Calculated properties

formula  space group  functional  largest local d moment surviving at long times in the paramagnet [μ_B]  largest equal-time local magnetic moment of any d shell [μ_B]  quasiparticle mass renormalization
HfIrNiSi3  R3m  PBEsol+DMFT  0.032  1.015  1.014
CsNiS2  R-3m  PBEsol+DMFT  0.544  1.205  1.678
MoCo3Ni4  I4/mmm  PBEsol+DMFT  1.148  1.778  2.573
γ′-TiCo3  -  PBEsol+DMFT  0.372  1.615  1.675